HSE06-D3(BJ)//r2SCAN+rVV10 run on ZrO₂(1̄11) (monoclinic phase, bare surface), reaction Zr(CH3COO)4* + 4 H* (on O) → Zr vacancy holding 4 H + Zr(CH3COO)4(g) at a top Zr atom (originally bonded to 6 O), A = 1.33 nm² per surface cell (remark: not checked against measurements; a state may be metastable) finished: etch product desorption energy = 5.58 eV